According to CCSD(T)//ωB97X-D3(BJ), the gas-phase dissociation Al(iPr)Cl2 → AlCl2 + iPr (remark: not checked against measurements) has a bond dissociation energy at 0 K of 3.17 eV.
According to CCSD(T)//ωB97X-D3(BJ), the dissociation of MoOBr3 into MoOBr2 and Br in the gas phase (remark: not checked against measurements; some of this molecule's thresholds have a large triples correction) has a bond dissociation energy at 0 K of 2.72 eV.
At the r²SCAN-D4//ωB97X-D3(BJ) level, the dissociation of RhH2F into RhH2 and F in the gas phase (remark: not checked against measurements; a species has a lower, rearranged form) shows a bond dissociation energy at 0 K of 3.81 eV.
According to B2GP-PLYP-D3(BJ)//ωB97X-D3(BJ), the gas-phase dissociation Nb(NtBu)F2 → NbF2 + NtBu (remark: not checked against measurements) has a bond dissociation energy at 0 K of 5.48 eV.
According to PBE0-D3(BJ)//ωB97X-D3(BJ), the gas-phase dissociation Hf(tBu)Cl3 → Hf(tBu)Cl2 + Cl (remark: not checked against measurements) has a bond dissociation energy at 0 K of 5.34 eV.
At the CCSD(T)//ωB97X-D3(BJ) level, the gas-phase dissociation tBuBr → tBu + Br (parent molecule: tert-butyl bromide) (remark: not checked against measurements) shows a bond dissociation energy at 0 K of 2.98 eV.
According to PBE0-D3(BJ)//ωB97X-D3(BJ), the gas-phase dissociation SnMe2Cl2 → SnMeCl2 + CH3 (remark: not checked against measurements) has a bond dissociation energy at 0 K of 2.81 eV.
According to PBE0-D3(BJ)//ωB97X-D3(BJ), the gas-phase dissociation GaMe(OMe) → GaMe + OCH3 (remark: not checked against measurements) has a bond dissociation energy at 0 K of 2.23 eV.
According to ωB97M-V//ωB97X-D3(BJ), vapor-phase W(CO)(NO) splitting into neutral W(NO) and CO fragments (remark: not checked against measurements; a ground state's spin is unsure; spin-contaminated) has a bond dissociation energy at 0 K of 1.43 eV.
At the CCSD(T)//ωB97X-D3(BJ) level, the gas-phase dissociation Mg(NH2)(NEtMe) → Mg(NH2) + NEtMe (remark: not checked against measurements) shows a bond dissociation energy at 0 K of 3.07 eV.
At the ωB97M-V//ωB97X-D3(BJ) level, gas-phase CdI homolysis to Cd and I (remark: not checked against measurements) shows a bond dissociation energy at 0 K of 0.99 eV.
According to B2GP-PLYP-D3(BJ)//ωB97X-D3(BJ), the dissociation of PO2H into P(O)H and O in the gas phase (remark: not checked against measurements) has a bond dissociation energy at 0 K of 5.77 eV.
According to ωB97M-V//ωB97X-D3(BJ), the gas-phase dissociation Si3H8 → Si2H5 + SiH3 (remark: not checked against measurements) has a bond dissociation energy at 0 K of 3.23 eV.
According to r²SCAN-D4//ωB97X-D3(BJ), the gas-phase dissociation BH(NMe2) → B(NMe2) + H (remark: not checked against measurements) has a bond dissociation energy at 0 K of 3.27 eV.
According to r²SCAN-D4//ωB97X-D3(BJ), the gas-phase dissociation Ni(vtms)(CO)2 → Ni(CO)2 + SiMe3(vinyl) (vtms: vinyltrimethylsilane) (remark: not checked against measurements) has a bond dissociation energy at 0 K of 1.77 eV.
According to PBE0-D3(BJ)//ωB97X-D3(BJ), the gas-phase dissociation Nb(NtBu)Br → Nb(NtBu) + Br (remark: not checked against measurements) has a bond dissociation energy at 0 K of 4.04 eV.
At the CCSD(T)//ωB97X-D3(BJ) level, the dissociation of PH2Br into PHBr and H in the gas phase (remark: not checked against measurements) shows a bond dissociation energy at 0 K of 3.26 eV.
According to ωB97M-V//ωB97X-D3(BJ), the gas-phase dissociation GeMe3(SiMe3) → GeMe2(SiMe3) + CH3 (remark: not checked against measurements) has a bond dissociation energy at 0 K of 3.27 eV.
At the r²SCAN-D4//ωB97X-D3(BJ) level, the dissociation of GaClBr into GaBr and Cl in the gas phase (remark: not checked against measurements) shows a bond dissociation energy at 0 K of 2.30 eV.
According to PBE0-D3(BJ)//ωB97X-D3(BJ), the gas-phase dissociation GaMe(Me-amd) → GaMe + Me-amd (Me-amd: N,N'-dimethylacetamidinato) (remark: not checked against measurements) has a bond dissociation energy at 0 K of 2.28 eV.
According to CCSD(T)//ωB97X-D3(BJ), the dissociation of NbCl2 into NbCl and Cl in the gas phase (remark: not checked against measurements) has a bond dissociation energy at 0 K of 5.12 eV.
At the B2GP-PLYP-D3(BJ)//ωB97X-D3(BJ) level, the gas-phase dissociation SbH2(tBu) → SbH2 + tBu (remark: not checked against measurements) shows a bond dissociation energy at 0 K of 2.05 eV.
At the r²SCAN-D4//ωB97X-D3(BJ) level, the dissociation of GaF3(C2H4) into GaF2(C2H4) and F in the gas phase (remark: not checked against measurements) shows a bond dissociation energy at 0 K of 5.08 eV.
According to PBE0-D3(BJ)//ωB97X-D3(BJ), the gas-phase dissociation Zr(NH2)2(NMe2) → Zr(NH2)(NMe2) + NH2 (remark: not checked against measurements; a ground state's spin is unsure) has a bond dissociation energy at 0 K of 4.44 eV.
According to r²SCAN-D4//ωB97X-D3(BJ), the gas-phase dissociation IrMeCl2 → IrMeCl + Cl (remark: not checked against measurements; a ground state's spin is unsure) has a bond dissociation energy at 0 K of 3.92 eV.
At the r²SCAN-D4//ωB97X-D3(BJ) level, the gas-phase dissociation AlCl2(OH) → AlCl(OH) + Cl (remark: not checked against measurements) shows a bond dissociation energy at 0 K of 4.93 eV.
At the B2GP-PLYP-D3(BJ)//ωB97X-D3(BJ) level, the gas-phase dissociation Ti(NMe2)(OH) → Ti(OH) + NMe2 (remark: not checked against measurements; a ground state's spin is unsure) shows a bond dissociation energy at 0 K of 3.70 eV.
According to PBE0-D3(BJ)//ωB97X-D3(BJ), the dissociation of SnF2(OH) into SnF(OH) and F in the gas phase (remark: not checked against measurements) has a bond dissociation energy at 0 K of 2.68 eV.
According to PBE0-D3(BJ)//ωB97X-D3(BJ), the gas-phase dissociation HfCl3(StBu) → HfCl2(StBu) + Cl (remark: not checked against measurements) has a bond dissociation energy at 0 K of 5.26 eV.
At the CCSD(T)//ωB97X-D3(BJ) level, the unimolecular gas-phase decomposition of Sb(SH) to Sb + SH (remark: not checked against measurements) shows a bond dissociation energy at 0 K of 2.23 eV.
At the r²SCAN-D4//ωB97X-D3(BJ) level, the dissociation of CFClI2 into CFI2 and Cl in the gas phase (remark: not checked against measurements) shows a bond dissociation energy at 0 K of 2.94 eV.
According to ωB97M-V//ωB97X-D3(BJ), the gas-phase dissociation AlCp → Al + Cp (remark: not checked against measurements) has a bond dissociation energy at 0 K of 4.10 eV.